DFT results

Task: estimate the r²SCAN+rVV10 result for Ba₁₅SrTi₁₆O₄₈ in Cm.
Answer: magnetic moment 0.00 μB/atom

Q: What does the static χ⁽²⁾, static, by perturbation theory give for LaAlH₆ in R3̄m?
A: The maximum static SHG coefficient for parallel polarizations is 0.00 pm/V and the static Kurtz–Perry effective NLO coefficient dKP is 0.00 pm/V.

Q: What does HSE06 give for manganese trichloride in Cc?
A: The calculated minimum direct energy gap is 1.68 eV.

Q: What does r²SCAN's bands with HSE06's correction to the gap (with spin-orbit coupling) give for K2RhInH6 in Fm-3m (temperature: 300, doping: 20)?
A: The calculated bandgap including spin-orbit coupling (negative if the bands overlap) is 0.85 eV.

Task: estimate the r²SCAN's bands fitted to HSE06's (with spin-orbit coupling) result for HfGeTe₄ in Cmc2₁ (temperature: 600, bands: hse06, carriers: holes, doping: 19).
Answer: HSE06+SOC band gap of the bands used 0.64 eV

Q: What does r²SCAN+rVV10 give for beryllium metaphosphate in Aea2?
A: The magnetic moment is 0.00 μB/atom.

Task: estimate the GGA-PBEsol result for Pd2Zn in I4/mmm.
Answer: phonon-limited resistivity along the most conductive direction at room temperature 2.56 micro-ohm cm, electrical resistivity anisotropy ratio (max/min) 1.25, resistivity due to phonon scattering at 77 K, calculated with Ziman's formula 0.46 micro-ohm cm, phonon-limited TCR at room temperature 0.357 % per K, Drude relaxation time at room temperature 40.6 fs and ħω_p (PBEsol) 6.64 eV

Task: estimate the HSE06 result for potassium tellurite in P3̄.
Answer: calculated energy band gap 4.74 eV